When a (110)-oriented surface of As1 Ge2 Te3 (No. 71) is calculated with r2SCAN+rVV10, the surface energy is 0.17 J/m².

When Ti22Ta2O49 (Pmm2) is calculated with r2SCAN+U, the shear modulus is 60 GPa and the Young's modulus is 165 GPa.

We ran r2SCAN on the (101) surface of Sm2Pt3Ge5 (Ibam) and found that its work function is 4.20 eV.

We ran r2SCAN on a (110)-oriented surface of Ni2N (dinickel nitride) (No. 123) and found that its adsorption energy of H2O by r2SCAN is -0.61 eV, its adsorption energy of NH3 by r2SCAN is -1.00 eV and its adsorption energy of H2O less that of NH3 by r2SCAN is 0.40 eV.

We ran r2SCAN on MnCoAl2 (I4/mmm) and found that its volume is 12.5 Å³ per atom.

We ran r2SCAN on Nb1 O6 V2 (No. 136) and found that its density is 5.10 g/cm³, its energy above competing phases is 8 meV/atom, its cohesive energy is 6.40 eV/atom and its states at Fermi level is 0.30 per eV per atom.

When Zn3BN3 (R3c) is calculated with r2SCAN, the volume is 10.6 Å³ per atom.

When Se4 Sn1 (No. 122) is calculated with r2SCAN+rVV10, the volume is 28.8 Å³ per atom.

We ran r2SCAN on a (010)-oriented surface of Hf7 Pd35 Te12 (No. 12) (remark: on (010), next to Pd) and found that its barrier to splitting gaseous H2S in r2SCAN is 0.25 eV, its barrier to splitting adsorbed H2S in r2SCAN is 0.45 eV, its transition-state energy for splitting H2S in r2SCAN is 0.25 eV and its energy of H2S's fragments side by side in r2SCAN is -0.15 eV.

When L21 Co2TiGa is calculated with r2SCAN, the density is 7.95 g/cm³, the energy above competing phases is -78 meV/atom, the cohesive energy is 4.74 eV/atom and the states at Fermi level is 0.26 per eV per atom.

We ran HSE06 on Ca2 Hf1 O5 Zn1 (No. 62) and found that its calculated least direct gap is 5.10 eV.

When a neutral Mg vacancy in Li2MgSe2 (P42/nmc) (Mg-rich) is calculated with r2SCAN+rVV10, the formation energy is 5.55 eV.

When F6 Ni4 O1 (No. 2) is calculated with r2SCAN+U, the formation energy is -2.04 eV per atom.

When a (310)-oriented surface of Ca3 F3 N1 (No. 221) is calculated with r2SCAN+rVV10, the surface energy is 0.97 J/m².

We ran band alignment in G0W0 (on r2SCAN's bands) on a (001)-oriented surface of RbClO4 (rubidium perchlorate) (No. 62) and found that its ionisation energy by G0W0 at the most stable face is 9.94 eV and its electron affinity by G0W0 at the most stable face is -0.20 eV.

When cupric molybdate-III is calculated with r2SCAN, the largest atomic moment is 0.65 μB, the magnetisation is 0.00 T and the lead of parallel spins over the best other order is -22 meV per magnetic atom.

We ran HSE06 on ZnI2 (Fdd2) and found that its calculated band gap is 4.28 eV. In experiments on ZnI2 (I41/acd), the band gap is 4.75 eV.

When K2NaCu32Ag6 (P-3m1) is calculated with r2SCAN, the density is 6.75 g/cm³, the energy above competing phases is 61 meV/atom, the cohesive energy is 3.47 eV/atom and the states at Fermi level is 0.30 per eV per atom.

When Hf2 N2 Te1 (No. 15) is calculated with HSE06, the formation energy is -1.56 eV per atom.

We ran HSE06 on Mg7 O40 Rh1 Sn15 Tl1 (No. 6) and found that its calculated band gap is 1.93 eV.

We ran HSE06 on Cd1 Cu2 S4 Si1 (No. 12) and found that its calculated band gap is 2.16 eV. Experiment gives Cd1 Cu2 S4 Si1 (wurtz-stannite, Pmn21) a band gap of 2.45 eV (300 K, indirect).

When Cu1 Na2 S4 Sb1 (No. 82) is calculated with r2SCAN, the volume is 24.2 Å³ per atom.

We ran HSE06 on I9 Rb3 Rh2 (No. 160) and found that its calculated least direct gap is 1.89 eV and its calculated band gap with spin-orbit coupling is 1.52 eV.

When CmC6 (No. 63) is calculated with r2SCAN, the mean surface energy of the equilibrium shape is 1.17 J/m², the share of the equilibrium shape on its main form of face is 42 %, the flatness of the equilibrium shape is 2.57, the elongation of the equilibrium shape is 1.39, the sphericity of the equilibrium shape is 0.76 and the formation energy of a 5 nm particle is 0.110 eV per atom.